First-principles data

crystal & space group & system & method & remark & result \\
\hline
LuCuO2 & P63/mmc & -1.5% biaxial strain in the (10-10) plane & SevenNet-l3i5 (machine-learned potential) & - & atomic volume 14.3 Å³/atom \\
ordered Ga$_{1.5}$Al$_{0.5}$AsBi & P3m1 & - & r2SCAN & - & atomic volume 27.2 Å³/atom \\
PtTa$_3$N & Pmmm & lattice parameters set to V$_3$PtN values & optB86b-vdW & - & mean density of states in a window of roughly ±0.2 eV centred on E$_F$ 0.597 states/eV per atom \\
MgAu2F8 & C2/m & -4.5% biaxial strain in the (001) plane & HSE06+D3(BJ) & without LO-TO splitting & highest phonon wavenumber at q = 0 (without LO–TO splitting) 692 cm-1 \\